DFT results

Calculations on a B atom occupying a Si lattice site adjacent to a La atom occupying a Hf lattice site (B_Si–La_Hf) in HfSiO₄ in No. 141 (most favourable atomic arrangement for each defect charge) with HSE06 (remark: the pair may not be bound; not checked against measurements) yield an E_f(strained) − E_f(unstrained) for q = -2 at EF = E_VBM, hydrostatic ΔV/V0 = -1.5% of 254 meV, an E_f(strained) − E_f(unstrained) for q = -2 at EF = E_VBM, hydrostatic ΔV/V0 = +1.5% of -259 meV, a formation energy at -2% (001) biaxial strain relative to the unstrained crystal, charge state -2, Fermi level at the valence band maximum of 521 meV, a formation energy at +2% (001) biaxial strain relative to the unstrained crystal, charge state -2, Fermi level at the valence band maximum of -537 meV, a strain-induced shift in formation energy for the lowest-energy defect orientation, uniaxial stress along [100], -1% strain, q = -2, EF = E_VBM of 120 meV and a strain-induced shift in formation energy for the lowest-energy defect orientation, uniaxial stress along [100], +1% strain, q = -2, EF = E_VBM of -129 meV.

With HSE06, we obtain for a Si atom occupying an Al lattice site adjacent to a Si atom occupying an Al lattice site (Si_Al–Si_Al) in theta-Al₂O₃ (most favourable atomic arrangement for each defect charge) (remark: not checked against measurements) an E_f(strained) − E_f(unstrained) for q = -2 at EF = E_VBM, hydrostatic ΔV/V0 = -1.5% of 297 meV, an E_f(strained) − E_f(unstrained) for q = -2 at EF = E_VBM, hydrostatic ΔV/V0 = +1.5% of -294 meV, a formation energy at -2% (001) biaxial strain relative to the unstrained crystal, charge state -2, Fermi level at the valence band maximum of 372 meV, a formation energy at +2% (001) biaxial strain relative to the unstrained crystal, charge state -2, Fermi level at the valence band maximum of -353 meV, a strain-induced shift in formation energy for charge state q = -2 with EF at the valence band maximum, uniaxial stress along [100], ε = -1% of 68 meV and a strain-induced shift in formation energy for charge state q = -2 with EF at the valence band maximum, uniaxial stress along [100], ε = +1% of -64 meV.

With HSE06, we obtain for a Mn atom occupying a B lattice site (Mn_B) in cubic BAs in No. 216 (most favourable atomic arrangement for each defect charge) (remark: not checked against measurements) an E_f(strained) − E_f(unstrained) for q = +1 at EF = E_VBM, hydrostatic ΔV/V0 = -1.5% of 228 meV, an E_f(strained) − E_f(unstrained) for q = +1 at EF = E_VBM, hydrostatic ΔV/V0 = +1.5% of -224 meV, a formation energy shift for q = +1 at EF = EV under -2% in-plane biaxial strain on (001), energetically preferred orientation of 334 meV and a strain-induced shift in formation energy for the lowest-energy defect orientation, uniaxial stress along [110], +1% strain, q = +1, EF = E_VBM of -141 meV.

With HSE06, we obtain for a C atom occupying a N lattice site adjacent to a S atom occupying a N lattice site (C_N–S_N) in BN in No. 216 (most favourable atomic arrangement for each defect charge) (remark: not checked against measurements) an E_f(strained) − E_f(unstrained) for q = +1 at EF = E_VBM, hydrostatic ΔV/V0 = -1.5% of 415 meV, an E_f(strained) − E_f(unstrained) for q = +1 at EF = E_VBM, hydrostatic ΔV/V0 = +1.5% of -406 meV, a formation energy shift for q = +1 at EF = EV under -2% in-plane biaxial strain on (001), energetically preferred orientation of 836 meV, a formation energy shift for q = +1 at EF = EV under +2% in-plane biaxial strain on (001), energetically preferred orientation of -724 meV, a strain-induced shift in formation energy for the lowest-energy defect orientation, uniaxial stress along [110], -1% strain, q = +1, EF = E_VBM of 187 meV and a strain-induced shift in formation energy for the lowest-energy defect orientation, uniaxial stress along [110], +1% strain, q = +1, EF = E_VBM of -181 meV.